First-principles data

| crystal | space group | case | functional | result |
|---|---|---|---|---|
| hexagonal SrPt₂Hg₃ | P6/mmm, #191 | - | SevenNet-l3i5 (machine-learned potential) | modulus of rigidity (Hill average) 20.65 GPa; Hill Young's modulus EH 56.93 GPa; elastic stiffness c11 88.92 GPa; elastic stiffness c12 60.82 GPa; elastic stiffness c13 71.83 GPa; elastic stiffness c33 145.0 GPa |
| Cd6S2Se3Te | P3m1 | - | PET-OMat-S (machine-learned potential) | elastic stiffness c44 12.60 GPa; Poisson's ratio νH in the Hill approximation 0.350; polycrystalline longitudinal sound velocity 3.550 km/s; transverse acoustic velocity vT in polycrystalline form 1.704 km/s; ΘD (elastic) 184.4 K |
| rhombohedral NbMo₄ | R3̄m, #166 | - | DFT (PBEsol) | incompressibility 261 GPa |
| orthorhombic Ca₂Pd₂CoNiP₄ | C222, #21 | - | DFT (PBEsol) | enthalpy of formation -0.87 eV per atom |
| trigonal InAl₃P₄ | P3m1, #156 | - | HISS | calculated direct gap Eg,dir 2.883 eV |
| double perovskite Sr₂AlNbO₆ | - | +0.8% uniaxial strain along [110] | hybrid DFT (HSE06) | calculated band gap 4.48 eV |
| hexagonal CsRbLa₂O₄ | P6̄m2, #187 | +1.5% biaxial strain in the (0001) plane | revM11 | calculated direct gap Eg,dir 9.680 eV |
| tetragonal Co₂HfSi₂ | I4/mmm, #139 | +1% biaxial strain in the (110) plane | HISS | D(E) averaged from about 0.2 eV below to about 0.2 eV above EF 0.261 states/eV per atom; E(ε) − E(0) 3.901 meV atom⁻¹; mean in-plane stress σ∥ (positive = tensile) 4.832 GPa |
| tetragonal CdZnSn₂As₄ | I4̄, #82 | - | MACE-MPA-0 (machine-learned potential) | elastic stiffness c44 25.70 GPa; Poisson's ratio νH in the Hill approximation 0.343; polycrystalline longitudinal sound velocity 3.854 km/s; transverse acoustic velocity vT in polycrystalline form 1.884 km/s; ΘD (elastic) 208.0 K |
| monoclinic In₃GaN₂Sb₂ | C2/m, #12 | - | DFT (PBEsol) | minimum optical phonon frequency ω_min at the Γ point (imaginary modes negative) -133.3 1/cm |
| hexagonal TiNbGeC | P6₃mc, #186 | - | DFT (PBEsol) | minimum optical phonon frequency ω_min at the Γ point (imaginary modes negative) 93.82 1/cm; basal-plane resistivity due to electron-phonon scattering at 300 K 18.22 μΩ·cm; ρph(300 K) along c 37.05 μΩ·cm; λ 0.466; mean free path le of conduction electrons at 300 K 5.600 nm |
| tetragonal Ru₂Co₂PtNi | P4/mmm, #123 | - | HSEsol | minimum optical phonon frequency ω_min at the Γ point (imaginary modes negative) 103.6 1/cm |